Simulation summary

According to r²SCAN+rVV10, a surface O atom (bonded to Si, and to Sn of the adsorbate; 0.4 Å below the adsorbate-free surface's top heavy atom) beside the adsorbed product of the step O-Sn(NMe2)3* + NH3 → O-Sn(NH2)(NMe2)2* + HNMe2 (earlier: Sn(NMe2)4 binds at O-H and loses NMe2 as HNMe2) on low-cristobalite SiO2 (101) facet terminated by single silanols at 4.9/nm² (adsorption density 0.61 nm⁻²) (remark: the product may have lower forms) has a length of the O–Si bond of 1.59 Å and a bond length between surface O and adsorbate Sn of 1.96 Å.

At the r²SCAN+rVV10 level, a surface O atom (bonded to Si, and to Hf of the adsorbate; level with the adsorbate-free surface's top heavy atom) beside the adsorbed product of the step O-H* + HfCl4 → O-HfCl3* + HCl on Si0.5Ge0.5(100) with Si–OH and Ge–H on every dimer, alternating sides along the dimer row (adsorption density 0.82 nm⁻²) (remark: one random arrangement of the alloy; the product may have lower forms) shows a length of the O–Si bond of 1.67 Å and a bond length between surface O and adsorbate Hf of 1.88 Å.

According to PBEsol at r²SCAN's lattice, an O–Si defect pair (O_N–Si_N) in β-silicon nitride (C1-symmetric defect with net charge -1) has a minimum O-Si bond distance at the defect site of 1.610 Å.

At the r²SCAN+rVV10 level, a surface O atom (bonded to Si, and to Hf of the adsorbate; level with the adsorbate-free surface's top heavy atom) beside the adsorbed product of the step O-H* + Hf(NEtMe)4 → O-Hf(NEtMe)3* + HNEtMe on Si(100)-(2×1), with one OH and one H on each dimer, and every OH on the same side of the row (coverage 0.85 per nm²) (remark: the product may have lower forms) shows a length of the O–Si bond of 1.64 Å and a bond length between surface O and adsorbate Hf of 1.96 Å.